Computed values

Task: estimate the G0W0@r2SCAN result for Br2 Cd1 Sb2 [#166] (start: r²SCAN).
Answer: minimum direct band gap E_g (G0W0 on r2SCAN) 1.42 eV and minimum direct gap minus fundamental gap from G0W0 on top of r2SCAN 0.00 eV

Task: estimate the G0W0@r2SCAN result for yttrium(III) chloride (YCl3) [#12].
Answer: minimum direct band gap E_g (G0W0 on r2SCAN) 7.90 eV and minimum direct gap minus fundamental gap from G0W0 on top of r2SCAN 0.09 eV

Task: estimate the G0W0@r2SCAN result for tetragonal silicon disulfide (start: r²SCAN).
Answer: minimum direct band gap E_g (G0W0 on r2SCAN) 4.79 eV and minimum direct gap minus fundamental gap from G0W0 on top of r2SCAN 0.12 eV

Q: What does G0W0@r2SCAN give for sodium cyanate (NaOCN) [#160]?
A: The minimum direct band gap E_g (G0W0 on r2SCAN) is 8.46 eV and the minimum direct gap minus fundamental gap from G0W0 on top of r2SCAN is 0.20 eV.

Task: estimate the G0W0@r2SCAN result for chalcopyrite CdSiAs2 [I-42d].
Answer: minimum direct band gap E_g (G0W0 on r2SCAN) 1.49 eV and minimum direct gap minus fundamental gap from G0W0 on top of r2SCAN 0.00 eV
When CdSiAs2 (I-42d) is measured, the band gap is 1.55 eV (chalcopyrite).

Task: estimate the G0W0@r2SCAN result for Li4 Na5 S12 Ta3 [#13].
Answer: minimum direct band gap E_g (G0W0 on r2SCAN) 3.01 eV and minimum direct gap minus fundamental gap from G0W0 on top of r2SCAN 0.00 eV

Q: What does G0W0@r2SCAN give for cesium peroxide (Cs2O2) [#64]?
A: The minimum direct band gap E_g (G0W0 on r2SCAN) is 3.84 eV and the minimum direct gap minus fundamental gap from G0W0 on top of r2SCAN is 0.00 eV.

Task: estimate the G0W0@r2SCAN result for ordered K0.5Na0.5AsTe2 [#1].
Answer: minimum direct band gap E_g (G0W0 on r2SCAN) 1.97 eV and minimum direct gap minus fundamental gap from G0W0 on top of r2SCAN 0.38 eV